Formula  Space group  Theory  Remark  net spin moment [μB/atom]
intermetallic ZrCu₂Zn  Fm-3m  DFT-PBE  -  0.00
intermetallic LaEuIn₄  P6₃/mmc  DFT-r2SCAN  -  1.23
sodium palladium gold hydride Na₄PdAuH₄  P4/mmm  DFT-r2SCAN  -  0.00
intermetallic ScPdIn  P-62m  DFT-r2SCAN  -  0.00
lanthanum thorium carbide La₂ThC₂  P-3m1  r2SCAN+rVV10  -  0.00
calcium nickel hydride CaNiH₃  Pm-3m  DFT-r2SCAN  -  0.00
rubidium silver selenide Rb₃AgSe  Pnma  DFT-r2SCAN  -  0.00
BAsO₃  Fdd2  DFT-r2SCAN  -  0.00
Ruddlesden–Popper Ba₃Sn₂O₇  -  DFT-r2SCAN  -  0.00
kawazulite (Bi₂Te₂Se)  -  r2SCAN+rVV10  -  0.00
thallium copper selenide TlCuSe  P4/nmm  vdW-DF3-opt2  -  0.00
barium lutetium niobium oxide Ba₂LuNbO₆  I4/m  DFT-HSE06  -  0.00
zirconium tin phosphide Zr₅Sn₃P  P6₃/mcm  DFT-r2SCAN  -  0.00
sodium silver oxide NaAgO₂  Cmcm  r2SCAN+rVV10  -  0.00
LaAgOSe  Cmme  DFT-r2SCAN  -  0.00
4H-Ge  P63/mmc  r2SCAN+rVV10  -  0.00
chromium iron boride CrFeB₂  I4₁md  DFT-r2SCAN  -  0.00
barium mercury tungsten oxide Ba₂HgWO₆  I4/m  HSEsol  -  0.00
Zr2Ni2Sn  P42/mnm  DFT-r2SCAN  -  0.00
thallium sulfide TlS  R3m  DFT-r2SCAN  -  0.00
Ca3TeO6  R-3  DFT-r2SCAN  -  0.00
intermetallic LuMn₅Bi₆  P-3m1  DFT-r2SCAN  the magnetic order is undecided  1.76
sodium lanthanum yttrium germanide Na₃La₂YGe₃  Amm2  DFT-r2SCAN  -  0.00
VBO₄  I4₁/amd  DFT-r2SCAN  -  0.00